Calculations on gas-phase negative ion formation via e⁻ + VO(OH) → V(OH)⁻ + O with ωB97M-V//ωB97X-D3(BJ) (remark: not checked against measurements) yield a thermodynamic threshold energy at 0 K of 5.56 eV.
Calculations on the gas-phase ion-pair formation e⁻ + GaHBr2 → GaHBr⁺ + Br⁻ + e⁻ with ωB97M-V//ωB97X-D3(BJ) (remark: not checked against measurements) yield a thermodynamic threshold energy at 0 K of 7.78 eV.
With PBE0-D3(BJ)//ωB97X-D3(BJ), we obtain for gas-phase negative ion formation via e⁻ + MnOCl → MnCl⁻ + O (remark: not checked against measurements) a thermodynamic threshold energy at 0 K of 2.73 eV.
Calculations on the gas-phase dissociative ionization e⁻ + Ru(CO)4(NCMe) → Ru(CO)4 + MeCN⁺ + 2 e⁻ (NCMe: acetonitrile) with PBE0-D3(BJ)//ωB97X-D3(BJ) (remark: not checked against measurements) yield a thermodynamic threshold energy at 0 K of 12.67 eV.
With B2GP-PLYP-D3(BJ)//ωB97X-D3(BJ), we obtain for the gas-phase dissociative ionization e⁻ + Rh(OMe)2 → Rh(OMe) + OCH3⁺ (rearranged) + 2 e⁻ (remark: not checked against measurements) a thermodynamic threshold energy at 0 K of 10.24 eV.
With r²SCAN-D4//ωB97X-D3(BJ), we obtain for the gas-phase dissociative electron attachment e⁻ + Mo(EtCp)(CO)2(NO) → Mo(EtCp)(CO)(NO)⁻ + CO (remark: not checked against measurements) a thermodynamic threshold energy at 0 K of 0.92 eV.
With CCSD(T)//ωB97X-D3(BJ), we obtain for the gas-phase dissociative ionization e⁻ + NbO(OH)3 → NbO(OH)2 + OH⁺ + 2 e⁻ (remark: not checked against measurements) a thermodynamic threshold energy at 0 K of 18.05 eV.
With B2GP-PLYP-D3(BJ)//ωB97X-D3(BJ), we obtain for the gas-phase dissociative ionization e⁻ + In(NCO)3 → In(NCO)2⁺ + NCO + 2 e⁻ (remark: not checked against measurements) a thermodynamic threshold energy at 0 K of 11.75 eV.
With B2GP-PLYP-D3(BJ)//ωB97X-D3(BJ), we obtain for the gas-phase dissociative electron attachment e⁻ + HfF3(NH3) → HfF2(NH3)⁻ (as loosely held pieces) + F (remark: not checked against measurements) a thermodynamic threshold energy at 0 K of 6.56 eV.
With B2GP-PLYP-D3(BJ)//ωB97X-D3(BJ), we obtain for the gas-phase electron-impact dissociative ionization SnCl2(OH2) + e⁻ → H2O⁺ + SnCl2 + 2e⁻ (remark: not checked against measurements) a thermodynamic threshold energy at 0 K of 13.09 eV.
With B2GP-PLYP-D3(BJ)//ωB97X-D3(BJ), we obtain for the gas-phase dissociative electron attachment e⁻ + HNEt2 → CH3CH2NHCH2 + CH3⁻ (parent molecule: diethylamine) (remark: not checked against measurements) a thermodynamic threshold energy at 0 K of 3.40 eV.
Calculations on the gas-phase dissociative electron attachment e⁻ + (CH2SiCl2)2 → C2H4Cl3Si2⁻ (SMILES Cl[Si]1C[Si](Cl)(Cl)C1) + Cl (parent molecule: 1,1,3,3-tetrachloro-1,3-disilacyclobutane) with r²SCAN-D4//ωB97X-D3(BJ) (remark: not checked against measurements) yield a thermodynamic threshold energy at 0 K of 2.43 eV.
With PBE0-D3(BJ)//ωB97X-D3(BJ), we obtain for the gas-phase dissociative electron attachment e⁻ + WClBr2 → WClBr⁻ + Br (remark: not checked against measurements; a ground state's spin is unsure) a thermodynamic threshold energy at 0 K of 1.88 eV.
Calculations on the electron-impact fragmentation of NHBr2 gas into the cation NBr2⁺ and the atomic anion H⁻ with r²SCAN-D4//ωB97X-D3(BJ) (remark: not checked against measurements) yield a thermodynamic threshold energy at 0 K of 12.09 eV.
With PBE0-D3(BJ)//ωB97X-D3(BJ), we obtain for gas-phase negative ion formation via e⁻ + TiCl3(NH2) → TiCl2(NH2)⁻ + Cl (remark: not checked against measurements) a thermodynamic threshold energy at 0 K of 2.72 eV.
With ωB97M-V//ωB97X-D3(BJ), we obtain for the gas-phase ion-pair formation e⁻ + RuCpH → RuH⁺ + Cp⁻ + e⁻ (remark: not checked against measurements; a ground state's spin is unsure) a thermodynamic threshold energy at 0 K of 10.19 eV.
With B2GP-PLYP-D3(BJ)//ωB97X-D3(BJ), we obtain for the gas-phase dissociative ionization e⁻ + ScCl2(NEtMe) → ScCl2⁺ + NEtMe + 2 e⁻ (remark: not checked against measurements) a thermodynamic threshold energy at 0 K of 11.10 eV.
With ωB97M-V//ωB97X-D3(BJ), we obtain for the electron-impact fragmentation of ZrOCl gas into the cation ZrO⁺ and the atomic anion Cl⁻ (remark: not checked against measurements) a thermodynamic threshold energy at 0 K of 7.91 eV.
Calculations on the gas-phase DEA reaction e⁻ + RhO → Rh⁻ + O with CCSD(T)//ωB97X-D3(BJ) (remark: not checked against measurements; some of this molecule's thresholds have a large triples correction; an atom's spin-orbit lowering may be too small) yield a thermodynamic threshold energy at 0 K of 2.98 eV.
With PBE0-D3(BJ)//ωB97X-D3(BJ), we obtain for the gas-phase dissociative electron attachment e⁻ + Ti(NH2)2(NMe2) → Ti(NH2)(NMe2) + NH2⁻ (remark: not checked against measurements; a structure keeps a stray imaginary mode) a thermodynamic threshold energy at 0 K of 3.44 eV.
Calculations on the gas-phase ion-pair formation e⁻ + InMe2(NC4H8) → InMe2⁻ + NC4H8⁺ (rearranged) + e⁻ (ligand: pyrrolidino) with r²SCAN-D4//ωB97X-D3(BJ) (remark: not checked against measurements) yield a thermodynamic threshold energy at 0 K of 6.59 eV.
With r²SCAN-D4//ωB97X-D3(BJ), we obtain for the gas-phase ion-pair formation e⁻ + La(tBu)Cl2 → LaCl2⁻ + tBu⁺ + e⁻ (remark: not checked against measurements) a thermodynamic threshold energy at 0 K of 7.85 eV.
With CCSD(T)//ωB97X-D3(BJ), we obtain for the gas-phase ion-pair formation e⁻ + AlCl(OSiMe3) → Al(OSiMe3)⁺ + Cl⁻ + e⁻ (remark: not checked against measurements) a thermodynamic threshold energy at 0 K of 8.01 eV.
With CCSD(T)//ωB97X-D3(BJ), we obtain for the gas-phase dissociative ionization e⁻ + ZnMe(OiPr) → ZnMe + OiPr⁺ (rearranged) + 2 e⁻ (remark: not checked against measurements) a thermodynamic threshold energy at 0 K of 9.72 eV.